Calculated properties

- free-standing ZrO₂ slab (parent phase: tetragonal P42/nmc, orientation: (101), cation layers: 2), bare slab, lateral cell dimensions optimized, areas based on the original cut, indices in the 3.6 × 3.6 × 5.2 Å basis: r²SCAN+rVV10 (remark: this method missed its lab check; the film left that phase as it relaxed, and what it became depends on the search) change from the bulk in the spacing between cation layers 1 and 2 (counted from the surface, mean of both faces) 3.6 %
- free-standing Hf₀.₅Zr₀.₅O₂ slab (parent phase: tetragonal P42/nmc, orientation: (112), cation layers: 8), indexed using lattice parameters 3.6, 3.6 and 5.2 Å, alternating planes of hafnium and zirconium, uptake of 3 NH₃ per 37 Å² cell on each face: r²SCAN+rVV10 (remark: not checked against measurements; it may have no barrier to the lower form; only metastable) change from the bulk in the spacing between cation layers 1 and 2 (counted from the surface, mean of both faces) -15.2 %, change from the bulk in the spacing between cation layers 2 and 3 (counted from the surface, mean of both faces) 9.0 %, change from the bulk in the spacing between cation layers 3 and 4 (counted from the surface, mean of both faces) -2.9 %, change from the bulk in the spacing between cation layers 4 and 5 (counted from the surface, mean of both faces) 2.1 %
- a free-standing (111) film of 3 cation layers cut from monoclinic (P21/c) HfO2, bare: r²SCAN+rVV10 (remark: this method missed its lab check) change from the bulk in the spacing between cation layers 1 and 2 (counted from the surface, mean of both faces) -0.3 %